## amorphous HfSiO4, reaction Hf-O + CH3OH → Hf-OCH3 + H-O of one molecule with one Hf-O bond, at one 2.02 Å bond picked as typical, with the attacked Hf bonded to 6 O, and the leaving O to 3 Hf at angles of 113° and 147° to the bond
transition-state theory on r2SCAN+rVV10 results
remark: not checked against measurements; a learned potential made the glass; other bonds change too; includes the molecule's move from another atom, where it may react more easily; the attacked bond doesn't fully break; no tunnelling or back reaction
log10 of the attempt frequency in s⁻¹ at 25 °C, including the zero-point energy factor: 14.4
log10 of the attempt frequency in s⁻¹ at 400 °C, including the zero-point energy factor: 13.5
log10 of the attempt frequency in s⁻¹ at 900 °C, including the zero-point energy factor: 13.3

## amorphous Zr2Al2O7, reaction Al-O + H2 → Al-H + H-O of one molecule with one Al-O bond, at one 1.81 Å bond picked for a low product, with the attacked Al bonded to 5 O, and the leaving O to 2 Al and 1 Zr at angles of 104° and 136° to the bond
transition-state theory on r2SCAN+rVV10 results
remark: not checked against measurements; a learned potential made the glass; the attacked bond doesn't fully break; no tunnelling or back reaction
log10 of the attempt frequency in s⁻¹ at 25 °C, including the zero-point energy factor: 13.7
log10 of the attempt frequency in s⁻¹ at 400 °C, including the zero-point energy factor: 13.3
log10 of the attempt frequency in s⁻¹ at 900 °C, including the zero-point energy factor: 13.1

## Si28B6P4O75 glass (a borophosphosilicate with Si, B and P in the atomic proportions 14:3:2), reaction Si-O + HBr → Si-Br + H-O of one molecule with one Si-O bond, at one 1.6 Å bond picked for a low product, with the attacked Si bonded to 4 O, and the leaving O to 1 B and 1 Si at an angle of 140° to the bond
transition-state theory on r2SCAN+rVV10 results
remark: not checked against measurements; the glass is a bond-switching model; rough, as the saddle's unstable mode wasn't resolved; no tunnelling or back reaction
log10 of the attempt frequency in s⁻¹ at 900 °C, including the zero-point energy factor: 10.9

## silicon-rich hydrogenated amorphous silicon nitride (SiN:H) with 13% H (modelled as Si52N56H16), reaction Si-H + H2 → Si-H + H2 of one molecule with one Si-H bond, at one 1.46 Å bond picked as typical, with the attacked Si bonded to 1 H, 2 N and 1 Si, and the leaving H to 1 Si
transition-state theory on r2SCAN+rVV10 results
remark: not checked against measurements; the glass is a bond-switching model; other bonds change too; no tunnelling or back reaction
log10 of the attempt frequency in s⁻¹ at 900 °C, including the zero-point energy factor: 11.6

## Y2Si2O7 in non-crystalline form, reaction Si-O + HF → Si-F + H-O of one molecule with one Si-O bond, at one 1.67 Å bond picked as typical, with the attacked Si bonded to 4 O, and the leaving O to 2 Si at an angle of 123° to the bond
transition-state theory on r2SCAN+rVV10 results
remark: not checked against measurements; a learned potential made the glass; other bonds change too; the highest of 2 saddles; the H passes by way of another atom; rough, as the saddle's unstable mode wasn't resolved; a higher saddle may lie on the way; no tunnelling or back reaction
log10 of the attempt frequency in s⁻¹ at 25 °C, including the zero-point energy factor: 11.5
log10 of the attempt frequency in s⁻¹ at 400 °C, including the zero-point energy factor: 12.0
log10 of the attempt frequency in s⁻¹ at 900 °C, including the zero-point energy factor: 12.2

## hydrogenated amorphous SiCN with 21 atomic percent hydrogen (simulated as Si46N32C26H28), reaction Si-H + H2 → Si-H + H2 of one molecule with one Si-H bond, at one 1.49 Å bond picked for a low transition state, with the attacked Si bonded to 1 H, 1 N and 2 C, and the leaving H to 1 Si
transition-state theory on r2SCAN+rVV10 results
remark: not checked against measurements; the glass is a bond-switching model; other bonds change too; no tunnelling or back reaction
log10 of the attempt frequency in s⁻¹ at 25 °C, including the zero-point energy factor: 9.7
log10 of the attempt frequency in s⁻¹ at 400 °C, including the zero-point energy factor: 9.5
log10 of the attempt frequency in s⁻¹ at 900 °C, including the zero-point energy factor: 9.3